- elementary step SiClCH3* → CH3* + SiCl* on CoSi2(110) with mixed Co/Si termination: r²SCAN+rVV10//rev-vdW-DF2 (remark: the same calculation in rev-vdW-DF2 missed its lab check) activation barrier from the adsorbed reactant 0.96 eV
- reaction CH3OH* → CH2OH* + H* on Rh(111) precovered with 1.3 hfac per nm², 1.57 nm² cell, hfac: hexafluoroacetylacetonate: rev-vdW-DF2 (remark: this method missed its lab check on clean surfaces' barriers) activation barrier from the adsorbed reactant 0.78 eV, reverse activation barrier from the separately adsorbed products 0.73 eV
- reaction Ru(C6H6)(chd)* → Ru(cyclo[CCHCHCHCHCH])(chd)* + H* on Al-terminated RuAl(100) precovered with 4.3 C2H5 per nm², 1.61 nm² cell, chd: 1,3-cyclohexadiene: rev-vdW-DF2 (remark: this method missed its lab check on clean surfaces' barriers; the barrier may be too high, as the path starts above the reactants' lowest state; the barrier may be too low, as DFT didn't follow the whole path) activation barrier from the adsorbed reactant 1.58 eV, energy of the transition state relative to the gas-phase reactant 1.06 eV, energy of the transition state less that on the clean surface, both relative to the gas 1.03 eV
- CH3C(CH3)CH3(a) → CH3C(CH2)CH3(a) + H(a) on Si-terminated t-WSi2(112) predosed to a coverage of 7.2 N atoms/nm², 1.24 nm² cell: RPBE//rev-vdW-DF2 (remark: the surface itself rearranges) activation barrier from the adsorbed reactant 1.74 eV, reverse activation barrier from the separately adsorbed products 1.27 eV, energy of the transition state less that on the clean surface, both relative to the gas -0.22 eV
- reaction Ti(N(CH3)2)2Cl2* → Ti(N(CH3)2)2Cl* + Cl* on Al-terminated γ-TiAl(110) precovered with 5.8 C2H5 per nm², 1.37 nm² cell: rev-vdW-DF2 (remark: this method missed its lab check on clean surfaces' barriers; the surface itself rearranges; the barrier may be too high, as the path starts above the reactants' lowest state; the program warned about an electronic state; the layer rearranges into a higher form than its reference, and a lower one may exist; may include a further rebuilding of the surface) activation barrier from the adsorbed reactant 1.20 eV
- reaction Mo((CH3)3CN)2(N(CH3)2)2* → Mo(CH3C(CH2)(CH3)N)((CH3)3CN)(N(CH3)2)2* + H* on Mo(321) precovered with 9.0 NH per nm², 1.67 nm² cell: rev-vdW-DF2 (remark: this method missed its lab check on clean surfaces' barriers; the layer rearranges into a higher form than its reference, and a lower one may exist; it may split as it lands; the barrier may be far too high, as the path may not begin at the reactant's lowest pose; the search may have missed a lower arrangement of the layer) activation barrier from the adsorbed reactant 2.22 eV
- the reaction IrCp(CO)2* → Ir(cyclo[CCHCHCHCH])(CO)2* + H* on Ir(111) precovered with 3.7 NH per nm², 1.61 nm² cell: r²SCAN+rVV10//rev-vdW-DF2 (remark: the same calculation in rev-vdW-DF2 missed its lab check on clean surfaces' barriers; an adsorbate's ring lies on the surface, and has nearly left its metal; the layer has a lower arrangement that the search missed; the layer rearranges into a higher form than its reference, and a lower one may exist; the search may have missed a lower arrangement of the layer) activation barrier from the adsorbed reactant 0.79 eV
- RuO4* → RuO3* + O* on Ru(10-15) precovered with 14.8 H/nm², 1.35 nm² cell: r²SCAN+rVV10//rev-vdW-DF2 (remark: the same calculation in rev-vdW-DF2 missed its lab check on clean surfaces' barriers; the layer rearranges into a higher form than its reference, and a lower one may exist; the layer has a lower arrangement that the search missed; further bonds break past the saddle) activation barrier from the adsorbed reactant 0.42 eV
- reaction NiCp(NO)* → Ni(Cp)* + NO* on Ni/Si-terminated NiSi(111) precovered with 2.6 N(CH3)2 per nm², 1.16 nm² cell: RPBE//rev-vdW-DF2 (remark: the layer rearranges into a higher form than its reference, and a lower one may exist; an adsorbed state may be short-lived; the reactant is unbound in this method, so this means little) activation barrier from the adsorbed reactant 0.69 eV
- Al(acac)Cl2* → AlCl2* + acac* on the Al-terminated NiAl(100) surface, acac: acetylacetonate: r²SCAN+rVV10//rev-vdW-DF2 (remark: the same calculation in rev-vdW-DF2 missed its lab check; an adsorbate has partly split; DFT didn't follow the whole path) activation barrier from the adsorbed reactant 1.03 eV
- the reaction Hf(NH2)Br4* → HfBr4* + NH2* on Hf/N-terminated HfN(100): RPBE//rev-vdW-DF2 activation barrier from the adsorbed reactant 1.10 eV
- reaction Al(N(CH3)2)2(Cp)* → Al(N(CH3)2)(Cp)* + N(CH3)2* on Al-terminated D023-ZrAl3(110): optB88-vdW//rev-vdW-DF2 (remark: the same calculation in rev-vdW-DF2 missed its lab check) activation barrier from the adsorbed reactant 0.48 eV, energy of the transition state relative to the gas-phase reactant -2.59 eV
- reaction Cu(dmap)2* → Cu(CH3N(CH3)CH2CH(CH2)O)(dmap)* + H* on Al-terminated θ-CuAl2(001) precovered with 1.6 dmap per nm², 1.83 nm² cell, dmap: 1-dimethylamino-2-propoxide: r²SCAN+rVV10//rev-vdW-DF2 (remark: the same calculation in rev-vdW-DF2 missed its lab check on clean surfaces' barriers; the layer rearranges into a higher form than its reference, and a lower one may exist; the surface itself rearranges) activation barrier from the adsorbed reactant 1.88 eV
- reaction MoH2Cp2* → MoH2(cyclo[CCHCHCHCH])(Cp)* + H* on Si-terminated tetragonal MoSi2(112) precovered with 3.6 N(CH3)2 per nm², 1.65 nm² cell: r²SCAN+rVV10//rev-vdW-DF2 (remark: the same calculation in rev-vdW-DF2 missed its lab check on clean surfaces' barriers) activation barrier from the adsorbed reactant 1.36 eV, energy of the transition state relative to the gas-phase reactant 0.65 eV
- CF3C(O)CHC(CF2)OH* → CF2C(O)CHC(CF3)O* + H* step on the (001) face of Al/Cu-terminated η2-CuAl, indexed with b < c < a: r²SCAN+rVV10//rev-vdW-DF2 (remark: the same calculation in rev-vdW-DF2 missed its lab check; the surface itself rearranges) activation barrier from the adsorbed reactant 0.69 eV
- reaction Co(acac)2* → Co(acac)* + acac* on Co/Si-terminated CoSi(100) precovered with 3.8 I per nm², 1.56 nm² cell, acac: acetylacetonate: r²SCAN+rVV10//rev-vdW-DF2 (remark: the same calculation in rev-vdW-DF2 missed its lab check on clean surfaces' barriers; the energy of spin polarization is rev-vdW-DF2's; a pose with a barely broken bond is lower; an adsorbed state may be short-lived; the surface itself rearranges; the search may have missed a lower arrangement of the layer; a lower path may have been missed; only an estimate, as no saddle converged; the slab's lower magnetic state isn't used; may be off by tenths of an eV, from the treatment of spin; may be bound too weakly, as this method favours another spin) activation barrier from the adsorbed reactant 0.70 eV
- H2* → 2 H* on aluminum/iridium-terminated IrAl(110) precovered with 2.9 N(CH3)2* per square nanometre, 1.02 nm² cell: r²SCAN+rVV10//rev-vdW-DF2 (remark: the same calculation in rev-vdW-DF2 missed its lab check on clean surfaces' barriers; the saddle is mainly another motion than the bond's breaking) activation barrier from the adsorbed reactant 0.15 eV, reverse activation barrier from the separately adsorbed products 1.83 eV, energy of the transition state relative to the gas-phase reactant 0.08 eV
- the reaction Sc(Me-amd)Cp2* → Sc(CH3NC(CH3)NCH2)Cp2* + H* on Al/Sc-terminated Al3Sc(111) precovered with 6.9 H per nm², 2.03 nm² cell, Me-amd: N,N'-dimethylacetamidinate: rev-vdW-DF2 (remark: this method missed its lab check on clean surfaces' barriers; the search may have missed a lower arrangement of the layer) activation barrier from the adsorbed reactant 1.34 eV, energy of the transition state relative to the gas-phase reactant 0.42 eV, energy of the transition state less that on the clean surface, both relative to the gas 0.41 eV
- CH2NH2(ads) → CH2(ads) + NH2(ads) on ScSi(010) (Sc/Si termination, cell axes c < a < b): rev-vdW-DF2 (remark: this method missed its lab check) activation barrier from the adsorbed reactant 1.23 eV
- surface reaction Mo(PF3)5_ads → Mo(PF3)4_ads + PF3_ads on Mo5Si3(110), Si termination: r²SCAN+rVV10//rev-vdW-DF2 (remark: the same calculation in rev-vdW-DF2 missed its lab check) activation barrier from the adsorbed reactant 0.62 eV